- Al4Co5Si(001) slab in P4/mmm, #123: r2SCAN meta-GGA WF 4.7 eV
- Ho2Nb3Si4(100) slab in P2_1/c, #14: r2SCAN meta-GGA WF 4.4 eV
- Ca3P3Pt2(170) slab in Cmcm, #63: r2SCAN meta-GGA WF 3.5 eV
- hcp lanthanum(0001) slab in P6_3/mmc, #194: r2SCAN meta-GGA WF 3.2 eV [measured: La (α, hexagonal, P63/mmc): work function 3.5 eV]
- Bi2SbSe(10-14) slab in R-3m, #166: r2SCAN+rVV10 WF 3.9 eV
- FeNiPt2(101) slab in P4/mmm, #123: r2SCAN meta-GGA WF 4.8 eV
- LuPdGa in Pnma, (210) surface: r2SCAN meta-GGA WF 3.8 eV
- Ru in Fm-3m, (111) surface: r2SCAN meta-GGA WF 4.9 eV [measured: Ru (P63/mmc): work function 4.6 eV (metallic Ru on electrode surface)]
- ThPt2Si2 in P4/nmm, (101) surface: r2SCAN meta-GGA WF 3.3 eV
- Pt5Zn6(123) slab in Immm, #71: r2SCAN meta-GGA WF 4.8 eV
- B20 rhenium monosilicide(100) slab: DFT (PBEsol) WF 4.7 eV
- SrGaSn in P63/mmc, (10-12) surface: r2SCAN+rVV10 WF 3.7 eV
- In5Sn6(010) slab in C2/m, #12: RPBE WF 3.7 eV
- Zr5SiSb3 in P63/mcm, (11-20) surface: r2SCAN meta-GGA WF 3.9 eV
- Ti5N2 in C2/c, (112) surface: DFT (PBEsol) WF 4.1 eV
- Nb2PtTe6(0001) slab in P-31m, #162: r2SCAN+rVV10 WF 4.6 eV